First-principles data

formula  system  theory  remark  XPS chemical shift of Al 2p3/2 from the substrate component [eV]  initial-state contribution to the Al 2p3/2 core-level shift relative to the substrate peak [eV]  final-state (screening) contribution to the Al 2p3/2 binding energy shift from the substrate line [eV]
Al2O3 (amorphous, 7.2 surface F per nm²)  surface Al atom (bonded to F and 3 O; 1.6 Å below the adsorbate-free surface's top heavy atom) beside intact adsorbed NH3, 0.90 nm⁻² coverage  r2SCAN ΔSCF on r2SCAN+rVV10 geometries  its lab check passed, but had no case like this; one small patch, and a learned potential made the glass; the surface is metastable, as it has a lower form; a bond of the surface opens  -0.10  -0.56  0.46